DFT results

formula  space group  system  method  remark  result
the reaction Ta(NH3)(Cp)* → Ta(Cp)* + NH3* on N-terminated ε-TaN(10-11)  -  -  optB88-vdW//rev-vdW-DF2  the same calculation in rev-vdW-DF2 missed its lab check; the barrier may be far too high, as the path may not begin at the reactant's lowest pose  activation energy from the adsorbed reactant 0.62 eV
OH-terminated α-cristobalite SiO2(101) with 4.9 OH nm⁻² as single silanols  -  reaction O-WF5* + tBuOH → O-WF4(OtBu)* + HF (co-reactant's ligand exchange; following O-H* + WF6 → O-WF5* + HF; the grafted W is bonded to one O of the surface), 1.63 nm² cell  HSE06-D3(BJ)//r2SCAN+rVV10  not checked against measurements  reactant adsorption energy (negative if bound) -1.01 eV; ΔE_rxn (separated reactants → separated products) -0.59 eV; reaction energy from isolated reactants to adsorbed products (before desorption) -0.62 eV; energy cost of releasing the product molecule from the surface into the gas phase 0.03 eV
diamond cubic Si  Fd-3m  pair made of carbon in an interstitial position and platinum on a lattice site, net spin 0 μB at charge 0 and 1 μB at charge -1, in a metastable form at charge -1  hybrid DFT (HSE06)  the same atoms are lower as another defect; the spin is unsure; such barriers missed their lab check, and real ones can be far lower  classical electron-capture energy barrier from the crossing of the configuration-coordinate curves, initial charge 0 0.45 eV; non-radiative electron-capture barrier by Marcus theory, starting from charge state 0 0.46 eV; Eb (Marcus), hole capture, q = -1 1.93 eV
SrHfO3 (perovskite, 8 f.u. cell, 1 Na in place of Sr, 1 F in place of O)  -  lowest arrangement found, stress-free, space group Pm, pseudocubic axes a ≤ b ≤ c  DFT-LDA  not checked against measurements  lattice constant a 4.027 Å; b-axis lattice constant 4.033 Å; lattice constant c 4.035 Å; cell volume per formula unit 65.54 Å3; avg. ∠M–X–M (X = anion linking MX₆ octahedra) 155.2 deg; maximum angular distortion of the unit cell from 90° 0.5 deg
beta-Si3N4  P63/m  P on Si's site next to a vacancy of N, on the N site with 3 Si neighbours at a mean 1.74 Å, net spin 1 μB at charge -1 and 0 μB at charge -2  DD-r2SCAN + one-dimensional multiphonon theory with HSE06 coupling  one charge is never the lowest (negative U); such values missed their lab check badly, and real capture can be far faster  electron trapping cross-section at 300 K, direct multiphonon mechanism, trap charge -1 before capture 6.6e-18 cm²
cubic Ni3Si  Pm-3m  vacancy-assisted zirconium migration, on Ni's site, paired with a vacancy of Ni  RPBE on r2SCAN geometries  not checked against measurements  vacancy–solute binding energy, positive for attraction 0.62 eV
V_N defect in the interface region of Si2N2O on Si(001)  -  1.4 Å into the amorphous Si2N2O from interface 1, at a site bonded to 3 Si, Fermi level at the VBM of Si, against N2 molecules  hybrid DFT (HSE06)  one site in one model; includes a wider rearrangement of the stack; not checked against measurements  ΔEf, charge state -1 4.32 eV
a Ga vacancy near the interface of pseudomorphic Al0.5Ga0.5N on GaN(0001)  -  1.0 Å into the Al0.5Ga0.5N from interface 2, the N face, (000-1), of GaN against Al0.5Ga0.5N, at a site bonded to 4 N  hybrid DFT (HSE06)  one site in one model  total spin magnetization in charge state -3 0.00 μB; shortest N-N distance across the vacancy in charge state -3 3.53 Å